Computed values

crystal; case; functional; d(Si-Ge) of the new bond, product [Å]; d(N-Ge) of the new bond, product [Å]
clean Ge(100)-p(2×2) with buckled dimers; reaction SiH(NMe2)3 → SiH(NMe2)2* + NMe2* (dissociative adsorption), 1.28 nm² cell; r2SCAN+rVV10; 2.40; 1.87